Computed values

| Compound | Functional | Magnetization M [μ_B/atom] |
|---|---|---|
| CrB-type ScSi | PBEsol | 0.0 |